DFT results

Compound, Case, Functional, Remark, Energy relative to the wurtzite-type (B4) structure [meV per formula unit]
rock salt AlN with Zn on 8.33% of the cation sites and Zr on 8.33% of the cation sites, "stress-free, one quasi-random Al40Zn4Zr4N48 cell", DFT (LDA), the same calculation in r2SCAN+rVV10 missed its lab check, 197.9
ZB Ga0.75Sc0.25N containing 4.17% lanthanum (cation basis), "stress-free, one quasi-random Ga34Sc12La2N48 cell", DFT (r2SCAN), not checked against measurements, 64.6
"Ca/Zr co-doped zinc-blende AlN (25% Ca and 25% Zr, as fractions of cation sites)", "stress-free, one quasi-random Al24Ca12Zr12N48 cell", HSE06 on r²SCAN+rVV10 geometries, not checked against measurements, 149.4
"layered hexagonal phase of AlN containing zinc at 25% and zirconium at 25% of the cation sites, constrained to stay flat", "stress-free, one quasi-random Al24Zn12Zr12N48 cell", DFT (PBEsol), not checked against measurements, 94.1